An O atom (bonded to 3 In and 1 Ga; to 2 In and 1 Ga without the defect; 3.96 Å from the defect) at an O vacancy (charge 0; the missing O was bonded to 1 Ga and 2 Zn; nearest metals Ga at 1.5 Å, Zn at 1.5 Å, Zn at 2.2 Å, Ga at 3.2 Å and Ga at 3.6 Å) in glassy InGaZnO₄ was studied in r²SCAN (remark: not checked against measurements; a learned potential made the glass; with the core hole its sign may differ), where its ΔEB(O 1s, initial state) with respect to the pristine-film O average equals 0.18 eV and its initial-state O 1s core-level binding energy shift relative to the same atom in the defect-free structure equals 0.26 eV.
an adlayer of AlCl on the Al-terminated (100) surface of RuAl (1.07 nm² cell) was studied in rev-vdW-DF2 (remark: not checked against measurements; lies above a mixture of thinner and denser layers in rev-vdW-DF2), where its integral adsorption energy per adsorbate at 1.9 nm⁻² (negative if bound) equals -1.94 eV.
an m-HfO₂ (111) slab in vacuum (P21/c, 5 cation layers) (with 3 HCl taken up on each face per 49 Å² cell) was studied in r2SCAN on r2SCAN+rVV10 geometries (remark: not checked against measurements; sensitive to the arrangement of H), where its magnitude of the vacuum-level step across the film equals 0.05 eV.
A complex of a carbon dopant on an oxygen site and an oxygen monovacancy in anatase titanium(IV) oxide (I4₁/amd) (in the lowest form on its migration path) was studied in r²SCAN (remark: a rival form or path lies close; not checked against measurements), where its lowest principal value of the force dipole tensor at defect charge q = 0 (positive when it dilates the crystal) equals 5.7 eV, its second-largest principal component of the elastic dipole tensor for charge state 0 (positive if the defect expands the lattice) equals 9.5 eV and its highest principal component of the elastic dipole tensor, P_max (charge state 0, positive for expansion of the host) equals 11.5 eV.
rutile TiO₂ with 2 Ti replaced by Al and 1 oxygen vacancy in a supercell of 8 formula units (lowest arrangement found, (110) film clamped to the lattice of IrO2, space group Cm, the ideal rutile cell's axes a ≤ b) was studied in PBEsol on r2SCAN+rVV10 geometries (remark: not checked against measurements), where its average Born effective charge of Al along the a axis equals 3.50 e, its mean Born charge of aluminum in the b direction equals 3.50 e, its average Born effective charge of Al along the c axis equals 3.52 e, its average Born effective charge of Ti along the a axis equals 5.28 e, its mean Born charge of titanium in the b direction equals 5.28 e and its average Born effective charge of Ti along the c axis equals 5.70 e.
Within ωB97M-V/SMD//B3LYP-D4, the aqueous reaction H3PO4 + B(OH)2(NHSiH3) → SiH3(NH2) + P(O)(OH)2(OB(OH)2) (undissociated molecules at 1 mol/L in pure water, no explicit solvent) (remark: checked against only a few measurements) is found to have a ΔG of reaction (25 °C) of -9.1 kJ/mol and a change in electronic energy on reaction of -10.4 kJ/mol.
cubic Laves phase CaPd₂ (r2SCAN structure) was studied in r²SCAN, where its mean Fermi velocity vF equals 4.73 ×10⁵ m/s.
Ta_W point defect in suspended monolayer 2H-WTe₂ was studied in HSE06 (remark: such sites, shapes and spins missed their lab check), where its net magnetic moment from spin at q = -1 equals 0.0 μ_B, its d(Ta–Te) to the nearest neighbour at q = -1 equals 2.76 Å and its Bader charge of the Ta atom in charge state -1 equals 1.31 e.
Within harmonic transition-state theory on r2SCAN+rVV10//rev-vdW-DF2, Al(CH₃CH(CH₂)CH₃)3Cl* + Rh(PF₃)₂* → Al(CH₃CH(CH₂)CH₃)2Cl* + Rh(CH₃CH(CH₂)CH₃)(PF₃)₂* on the Al/Rh-terminated RhAl(110) surface (remark: the same calculation in rev-vdW-DF2 missed its lab check on barriers) is found to have a log10 of the forward rate constant in s⁻¹ at 200 °C, per site at unit coverages of -0.6, a log10 of the forward rate constant in s⁻¹ at 300 °C, per site at unit coverages of 1.7 and a log10 of the forward rate constant in s⁻¹ at 400 °C, per site at unit coverages of 3.4.
Within HSE06+rVV10 on r2SCAN+rVV10 geometries, one Bi atom on free-standing monolayer 1H-MoSe2 with one Mo vacancy (remark: not checked against measurements; assumes that the spin changes freely; leaving the opening costs more) is found to have a barrier to cross the sheet from its most stable binding site of 2.59 eV.
Within transition-state theory on rev-vdW-DF2//r2SCAN+rVV10, WF6 adsorbed on amorphous SiO₂ surface with an OH density of 4.1 nm⁻² (1.45 nm² cell) (remark: not checked against measurements; one patch of a glass that a learned potential made; the slab has a lower form) is found to have an Arrhenius Ea for molecular desorption at 250 °C of 0.32 eV, a log10 of the rate coefficient for molecular desorption in s⁻¹ at 150 °C of 11.8, a log10 of the rate coefficient for molecular desorption in s⁻¹ at 250 °C of 12.6 and a log10 of the rate coefficient for molecular desorption in s⁻¹ at 350 °C of 13.0.
An In atom (neighbours O at 2.12, 2.19, 2.21, 2.24 and 2.30 Å; H at 1.83 Å; nearest metal Ga at 3.14 Å; 1.83 Å from the defect) at interstitial H (charge -1; as H on metal; nearest metals In at 1.8 Å, In at 2.1 Å, Zn at 2.5 Å, Ga at 2.5 Å and Zn at 3.2 Å) in amorphous 4:2:3 indium-gallium-zinc oxide was studied in r²SCAN (remark: not checked against measurements; a learned potential made the glass; usually not the lowest form at this charge; without the cell's charged background, about 0.2 eV higher per unit of positive charge; with the core hole its sign may differ), where its ΔEB(In 1s, initial state) with respect to the pristine-film In average equals -0.07 eV and its initial-state In 1s core-level binding energy shift relative to the same atom in the defect-free structure equals -0.19 eV.
A free-standing 0.46 nm diameter [0001] nanowire of Os (P63/mmc) (5 atoms per repeat) was studied in PBEsol on rescaled r2SCAN geometries (remark: the relaxation wasn't fully converged; functionals differ widely on its moments), where its DOS at EF equals 1.21 states/(eV atom).
Within r²SCAN, a complex of an oxygen monovacancy and hydrogen in an interstitial position in cubic diindium trioxide (net spin 1 μB at charge +2 and 0 μB at charge +1, in a metastable form at charge +1) (remark: one charge is never the lowest (negative U); the pair isn't bound at some charges; the host also self-traps holes; such energies were too low in their lab check) is found to have a classical (Franck-Condon) emission energy for radiative hole capture at charge +1 of 1.24 eV.
Within rev-vdW-DF2, the reaction Mo(C6H6)(CO)* → Mo(CO)* + C6H6* on Mo(110) precovered with 8.0 O per nm² (1.12 nm² cell) (remark: this method missed its lab check on clean surfaces' barriers; the barrier may be too high, as the path starts above the reactants' lowest state; the layer rearranges into a higher form than its reference, and a lower one may exist; only an estimate, as no saddle converged; it binds differently on the clean surface) is found to have a ΔETS relative to the clean surface (gas-phase reference for both) of 2.74 eV.
Within transition-state theory on CCSD(T)//PBE0-D3(BJ), the gas-phase reaction S(OEt)2 → SH(OEt) + MeCHO (remark: not checked against measurements) is found to have a log10(k∞/s⁻¹) at 200 °C of -11.1, a log10(k∞/s⁻¹) at 300 °C of -6.8 and a log10(k∞/s⁻¹) at 400 °C of -3.8.
Within ωB97M-V//ωB97X-D3(BJ), the gas-phase dissociation InMe(vinyl)⁻ → In(vinyl) + CH3⁻ (remark: not checked against measurements) is found to have a 0 K dissociation energy of 2.44 eV.
orthorhombic B₄Ta₃ (Immm) (r2SCAN structure, axes a < b < c) was studied in HSE06 + Boltzmann transport with a constant relaxation time (remark: the same calculation in r2SCAN missed its lab check on Hall coefficients for a constant mean free path; a component's sign depends on the scattering that is assumed), where its ordinary RH at 295 K (H ∥ a, low-field limit, negative if electron-like) equals -3.18 ×10⁻¹⁰ m³/C, its ordinary low-field Hall coefficient RH for B ∥ b at 295 K (negative for electrons) equals -0.182 ×10⁻¹⁰ m³/C, its ordinary weak-field Hall coefficient at 295 K with the field along the c axis (negative for electron-like carriers) equals -1.70 ×10⁻¹⁰ m³/C and its directional mean of the ordinary Hall coefficient for ωcτ ≪ 1 at 295 K (RH < 0 for electrons) equals -1.69 ×10⁻¹⁰ m³/C.
Within transition-state theory with Eckart tunneling on ωB97M-V//ωB97X-D3(BJ), the gas-phase reaction Hf(CH3O)(MeCp)2(CH3) + SiH3NHSiH3 → Hf(N(SiH3)2)(CH3O)(MeCp)2 + CH4 (second reactant: a molecular model of an imide bridge; surface modeled: silicon nitride) (remark: not checked against measurements) is found to have a log10 of the bimolecular rate constant in cm³/(molecule·s) at 100 °C (high-pressure limit) of -30.1, a log10 of the bimolecular rate constant in cm³/(molecule·s) at 200 °C (high-pressure limit) of -27.6, a log10 of the bimolecular rate constant in cm³/(molecule·s) at 300 °C (high-pressure limit) of -25.9 and a log10 of the bimolecular rate constant in cm³/(molecule·s) at 400 °C (high-pressure limit) of -24.6.
Within HSE06-D3(BJ)//r2SCAN+rVV10, the reaction SiH3CH3(g) → SiH2CH3* + H* (dissociative adsorption) at the two atoms of one dimer (bare Si and bare Si) on Si(001)-(2×1):H surface, apart from the reacting sites (2.36 nm² cell) (remark: not checked against measurements) is found to have an energy of adsorption before reaction, with negative values for bound states of -0.59 eV and a reaction energy relative to the separated reactants of -2.53 eV.
Within CCSD(T)//ωB97X-D3(BJ), the gas-phase abstraction MoO2F2 + SiH3 → MoO2F + SiH3F (remark: the same calculation in ωB97M-V missed its lab check on transition metals' reaction enthalpies) is found to have a heat of reaction ΔH at 298 K of -87.1 kJ/mol.
Within ωB97M-V/C-PCM//B3LYP-D4, the In-O bond-breaking reaction in aqueous etching of In silicate by the F⁻ ion (cluster model In(OH)₂(H₂O)-OSi(OH)₃) (3 further explicit waters, etchant at 1 mol/L, a path on which the metal first binds the new group) (remark: this method missed its lab check; includes the metal's uptake of water; the metal may hold too few waters; forms with a further bridge, which can be much lower, were left out) is found to have a G_rel of the reactant complex (RC) at 25 °C, with the infinitely separated reactants set to zero of -22.8 kJ/mol, a Gibbs free energy of the first transition state (In-F bond formation) relative to the separated reactants at 25 °C of -9.0 kJ/mol, a free energy of intermediate 1 (bond not yet cleaved, new ligand other than water bound to the metal) at 25 °C with respect to the separated reactants of -57.2 kJ/mol, a free energy at 25 °C of the second activated complex (2 hydrogen transfers) relative to the sum of the individual reactant free energies of -23.7 kJ/mol, a Gibbs free energy change at 25 °C from the separated reactants to the second intermediate, with the bond intact and a new non-water ligand on the metal center of -43.6 kJ/mol and a TS3 free energy vs. free reactants (In-O bond rupture, 25 °C) of -23.0 kJ/mol.
a free-standing (010) film of 6 cation layers cut from monoclinic (P21/c) Hf0.5Zr0.5O2 (Hf and Zr in alternate planes, with 2 HF taken up on each face per 27 Å² cell) was studied in r2SCAN+rVV10 (remark: not checked against measurements), where its in-plane surface stress τ in the direction of the 5.11 Å cell vector (positive in tension) equals -0.98 N/m, its surface stress component perpendicular to the 5.11 Å axis (positive in tension) equals -1.22 N/m and its abs. shear surface stress (along the 5.11 Å cell axis) equals 0.48 N/m.
Y on Al's site in Al7BN8 (Cm) (an ordered alloy, on the 4b site with 4 N neighbours at a mean 1.90 Å) was studied in r2SCAN with HSE06 band edges (remark: a further charge may be stable), where its maximum stable charge state equals 3 e.